DFT results

crystal & symmetry & case & method & remark & result & measured \\
\hline
hexagonal ScB3N4 & P-6m2, no. 187 & on the lattice of AlB3N4 & rVV10 & doubtful & D(E) averaged from about 0.2 eV below to about 0.2 eV above E_F 0.172 states/eV per atom & - \\
Co3NiSi4 & R3 & - & DFT (PBE) & - & D(E) averaged from about 0.2 eV below to about 0.2 eV above E_F 0.402 states/eV per atom & - \\
Th2Au & I4/mcm & - & DFT (r2SCAN) & - & D(E) averaged from about 0.2 eV below to about 0.2 eV above E_F 1.149 states/eV per atom & - \\
L12 Ni3Co & Pm-3m, no. 221 & - & DFT (PBEsol) & - & D(E) averaged from about 0.2 eV below to about 0.2 eV above E_F 1.522 states/eV per atom; Fermi velocity averaged over the Fermi surface 2.323 10⁵ m/s; spin polarization around the Fermi energy -79.71 %; maximum local spin moment 1.675 Bohr magnetons; relative energy vs. the R-3m polymorph 18.42 meV atom⁻¹ & Ni3Co (Fm-3m): ordered moment = 1.9 μB (for Co, neutron diffraction) \\
orthorhombic Al4CuNiIr2 & Cmmm, no. 65 & +2.4% uniaxial strain along [010] & TPSS & - & D(E) averaged from about 0.2 eV below to about 0.2 eV above E_F 0.314 states/eV per atom & - \\
hexagonal MoPtS4 & P-6m2, no. 187 & - & DFT (LDA) & - & D(E) averaged from about 0.2 eV below to about 0.2 eV above E_F 0.537 states/eV per atom & - \\
monoclinic PtZrAs2Cl2 & P2/m, no. 10 & at 6 GPa & DFT (PBE) & - & D(E) averaged from about 0.2 eV below to about 0.2 eV above E_F 0.349 states/eV per atom & - \\
orthorhombic In3Cu3Sb2 & Pmm2, no. 25 & - & DFT (PBE) & - & D(E) averaged from about 0.2 eV below to about 0.2 eV above E_F 0.394 states/eV per atom & - \\
trigonal InGa2SbBi2 & P3m1, no. 156 & +1.5% biaxial strain in the (0001) plane & DFT (PBEsol) & - & D(E) averaged from about 0.2 eV below to about 0.2 eV above E_F 0.079 states/eV per atom; energy relative to the unstrained structure 3.834 meV atom⁻¹; direction-averaged in-plane stress σ_ip (positive for tension) 1.248 GPa & - \\
monoclinic PtHfTe4 & P2/m, no. 10 & - & PBE+D3(BJ) & - & D(E) averaged from about 0.2 eV below to about 0.2 eV above E_F 0.376 states/eV per atom & - \\
trigonal Ni3CoGeSi & P3m1, no. 156 & - & DFT (PBEsol) & - & D(E) averaged from about 0.2 eV below to about 0.2 eV above E_F 0.574 states/eV per atom; free-carrier plasma energy averaged over all directions 4.641 eV; Drude plasma frequency for light polarized in the basal plane 5.257 eV; c-axis unscreened plasma energy 3.057 eV; ρ × λ (directional average) 10.60 10⁻¹⁶ Ω m²; ρλ figure of merit for basal-plane transport 8.557 10⁻¹⁶ Ω m² & - \\
orthorhombic BaPd2SbBi & Pmm2, no. 25 & -2.4% biaxial strain in the (001) plane & WC & - & D(E) averaged from about 0.2 eV below to about 0.2 eV above E_F 0.545 states/eV per atom & - \\
rhombohedral CoRuSi2Sb2 & R3m, no. 160 & +1% biaxial strain in the (0001) plane, other dimensions held & DFT (PBEsol) & - & D(E) averaged from about 0.2 eV below to about 0.2 eV above E_F 0.326 states/eV per atom; energy relative to the unstrained structure 3.007 meV atom⁻¹; direction-averaged in-plane stress σ_ip (positive for tension) 2.807 GPa & - \\
orthorhombic NbTaTiN3 & Imm2, no. 44 & +3.6% biaxial strain in the (010) plane & DFT (LDA) & - & D(E) averaged from about 0.2 eV below to about 0.2 eV above E_F 0.390 states/eV per atom; energy relative to the unstrained structure 55.04 meV atom⁻¹; direction-averaged in-plane stress σ_ip (positive for tension) 21.48 GPa & - \\
hexagonal PbSrH4 & P-6m2, no. 187 & - & LAK & doubtful & D(E) averaged from about 0.2 eV below to about 0.2 eV above E_F 0.037 states/eV per atom & - \\
rock-salt NbC & Fm-3m & - & DFT (PBEsol) & - & D(E) averaged from about 0.2 eV below to about 0.2 eV above E_F 0.360 states/eV per atom; Fermi velocity averaged over the Fermi surface 8.202 10⁵ m/s; Hill-averaged shear modulus G_H 222.4 GPa; E_VRH 542.2 GPa; elastic stiffness constant C11 721.8 GPa; elastic stiffness constant C12 121.9 GPa & shear modulus = 200 GPa (cubic, 293 K), Young's modulus = 580 GPa, C11 = 620 GPa (rock salt, single crystal), C12 = 200 GPa (rock salt, single crystal) \\
hexagonal MnTe & P6_3/mmc, no. 194 & at 2 GPa & DFT (PBE) & doubtful & D(E) averaged from about 0.2 eV below to about 0.2 eV above E_F 0.438 states/eV per atom & - \\
Ni3Al4 & R-3m & +4.5% shear strain between [0001] and [1-100] & DFT (PBEsol) & - & D(E) averaged from about 0.2 eV below to about 0.2 eV above E_F 0.566 states/eV per atom; energy relative to the unstrained structure 5.189 meV atom⁻¹; τ 2.920 GPa & - \\
tetragonal Bi4Pd4CaBa & I4/mmm, no. 139 & - & DFT (PBEsol) & - & D(E) averaged from about 0.2 eV below to about 0.2 eV above E_F 0.550 states/eV per atom & - \\
rhombohedral CuCoSi4 & R-3m, no. 166 & +4.5% biaxial strain in the (0001) plane, other dimensions held & DFT (PBEsol) & - & D(E) averaged from about 0.2 eV below to about 0.2 eV above E_F 0.311 states/eV per atom; energy relative to the unstrained structure 51.48 meV atom⁻¹; direction-averaged in-plane stress σ_ip (positive for tension) 12.49 GPa & - \\
NiSi2 & Fm-3m & - & MS2 & - & D(E) averaged from about 0.2 eV below to about 0.2 eV above E_F 0.296 states/eV per atom; Fermi velocity averaged over the Fermi surface 6.311 10⁵ m/s & - \\
rhombohedral VSiC2 & R3m, no. 160 & - & DFT (PBE) & - & D(E) averaged from about 0.2 eV below to about 0.2 eV above E_F 0.533 states/eV per atom; Fermi velocity averaged over the Fermi surface 2.555 10⁵ m/s & - \\
tetragonal FeScLa2O6 & P4/mmm, no. 123 & on the lattice of La2ScAlO6 & DFT (LDA) & - & D(E) averaged from about 0.2 eV below to about 0.2 eV above E_F 0.364 states/eV per atom; spin polarization around the Fermi energy -79.02 %; maximum local spin moment 2.006 Bohr magnetons & - \\
AlB2-type MoB2 & - & +0.75% shear strain between [0001] and [11-20] & SCAN & - & D(E) averaged from about 0.2 eV below to about 0.2 eV above E_F 0.472 states/eV per atom; Fermi velocity averaged over the Fermi surface 6.786 10⁵ m/s; energy relative to the unstrained structure 0.220 meV atom⁻¹; τ 1.098 GPa & - \\